Computed values

P4/mbm Mo3B2(110) on P63/mmc MnTe(10-10); r²SCAN+rVV10 with HSE06 band edges (remark: this method failed a lab check: a barrier's change between two metals on one substrate); electron barrier: 1.05 eV; hole barrier: 0.0140 eV
tetragonal Sn(100) grown on tetragonal Ti₅Te₄(110), fit 2; r²SCAN+rVV10; work of separation: 0.775 J/m²; shortest distance across: 2.94 Å; contact potential: 0.121 eV
hexagonal C(0001)/orthorhombic AlInN₂(010) [wurtzite (10-10)] stack; r²SCAN+rVV10 with HSE06 band edges (remark: this method failed a lab check: a barrier's change between two metals on one substrate); electron barrier: 1.41 eV; hole barrier: 1.11 eV
hexagonal LaGa₂(101̄2) grown on orthorhombic GdAlO₃(100); r²SCAN+rVV10; shortest distance across: 2.08 Å; interface dipole: -0.687 eV
cubic LaMg₂(111) grown on rhombohedral LaAlO₃(0001); r²SCAN+rVV10 (remark: this method failed a lab check: work of separation); work of separation: 1.41 J/m²
P63/mmc Mg(0001) on I4/mmm La2O2Te(103); r²SCAN+rVV10 with HSE06 band edges (remark: this method failed a lab check: a barrier's change between two metals on one substrate); electron barrier: 1.09 eV; hole barrier: 1.52 eV
tetragonal MoO₂(100) grown on monoclinic La₂SiO₅(101̄), fit 2; r²SCAN+rVV10; shortest distance across: 1.92 Å; interface dipole: 1.30 eV
Ag(111)–polar orthorhombic hafnia-type HfO₂(110) interface; r²SCAN+rVV10; spacing: 2.32 Å
Rh(001)–baddeleyite-type ZrO₂(001) interface; r²SCAN+rVV10 with HSE06 band edges; electron barrier: 1.76 eV
3C-Ag(110) grown on tetragonal NbTe₄(110); r²SCAN+rVV10; work of separation: 1.02 J/m²; shortest distance across: 2.60 Å; contact potential: 0.238 eV
face-centered cubic Al(100) grown on monoclinic Ta₂O₅(100), fit 2; r²SCAN+rVV10 (remark: this method failed a lab check: work of separation); work of separation: 0.903 J/m²
BaTi₀.₅Ge₀.₅O₃/La₀.₅Bi₀.₅Ga₀.₂₅Sc₀.₇₅O₃ heterojunction (substrate: BaTi₀.₅Ge₀.₅O₃(001)); a dielectric-dependent hybrid + spin-orbit coupling; hole barrier from the first layer into the second: -0.846 eV; computed first layer's gap: 4.28 eV; computed second layer's gap: 3.78 eV
Ti6InSb in Pm-3; DFT (PBEsol); volume: 17.3 Å³/atom
tetragonal YSi₂(001)/tetragonal Si₃Ge(110) [diamond structure (100)] stack; r²SCAN+rVV10 with HSE06 band edges (remark: this method failed a lab check: a barrier's change between two metals on one substrate); electron barrier: 0.317 eV; hole barrier: 0.508 eV
P63mc AlN(10-10) on P63mc CdSe(10-10); r²SCAN+rVV10 with HSE06 band edges; valence offset (film less substrate): -1.32 eV; conduction offset (film less substrate): 2.87 eV
In0.0625Al0.5Ga0.4375N/GaN on GaN(0001); HSE06 + spin-orbit coupling; electron barrier from the first layer into the second: -0.359 eV; computed first layer's gap: 3.80 eV; computed second layer's gap: 3.22 eV
multilayer Ti₃C₂ MXene; DFT (r2SCAN); density: 4.52 g/cm³; energy above competing phases: 89 meV/atom; cohesive energy: 6.66 eV/atom; states at Fermi level: 0.27 per eV per atom
tetragonal Ta₂Si(112) grown on face-centered cubic Al(111); r²SCAN+rVV10; work of separation: 3.29 J/m²; shortest distance across: 2.51 Å; contact potential: -0.280 eV
tetragonal Si₃Ge(110) [diamond structure (100)] with a rhombohedral LaCuO₂(011̄2) overlayer; r²SCAN+rVV10 with HSE06 band edges; valence offset (film less substrate): -1.85 eV; conduction offset (film less substrate): 1.14 eV
Mo(110)–SrHfO₃(001) interface; r²SCAN+rVV10 (remark: this method failed a lab check: a work of adhesion's change between two substrates); work of separation: 1.93 J/m²; work of adhesion (at most twice the metal's surface energy): 1.93 J/m²; contact angle: 115 degrees
hexagonal BeO(101̄0) grown on loellingite FeAs₂(101), fit 2; r²SCAN+rVV10; work of separation: 0.503 J/m²; shortest distance across: 2.43 Å; interface dipole: -0.400 eV
3C-Ag(111) grown on cubic Mg₂Sn(111); r²SCAN+rVV10 (remark: this method failed a lab check: work of separation); work of separation: 1.33 J/m²
face-centered cubic Th(100) grown on cubic TaN(100); r²SCAN+rVV10; work of separation: 2.55 J/m²; shortest distance across: 2.46 Å; contact potential: 0.517 eV
Pnma Cr3C(010) on I4/mmm Ba4As2O(101), fit 2; r²SCAN+rVV10; shortest distance across: 2.44 Å; interface dipole: 2.96 eV